r²SCAN gives SnHfS₄ (space group P4̄2₁m) a mass per unit volume of 5.146 g/cc, a mean nearest-neighbour distance of 2.511 angstrom, a lattice parameter a of 5.996 angstrom, a c-axis length of 7.638 angstrom and an average bond length from S to its 3 closest atoms of 2.546 angstrom.

GGA-PBE predicts that GaAl₄As₃Sb₂ (space group R3m) has a mass per unit volume of 4.101 g/cc, a mean nearest-neighbour distance of 2.525 angstrom, a lattice parameter a of 4.195 angstrom, a c-axis length of 51.49 angstrom, an average bond length from Ga to its 4 closest atoms of 2.535 angstrom and an average bond length from Al to its 4 closest atoms of 2.582 angstrom.

GGA-PBEsol predicts that Zn₄SeS₃ (space group Cm) has a mass per unit volume of 4.528 g/cc, a mean nearest-neighbour distance of 2.335 angstrom, a lattice parameter a of 14.23 angstrom, a lattice parameter b of 3.834 angstrom, a c-axis length of 6.638 angstrom and a β (conventional cell) of 117.8 deg.

r²SCAN gives Nb₄ZrHf₃N₈ (space group P6̄m2) a mass per unit volume of 10.33 g/cc, a mean nearest-neighbour distance of 2.223 angstrom, a lattice parameter a of 6.095 angstrom, a c-axis length of 5.549 angstrom, an average bond length from Hf to its 6 closest atoms of 2.262 angstrom and an average bond length from Zr to its 6 closest atoms of 2.281 angstrom.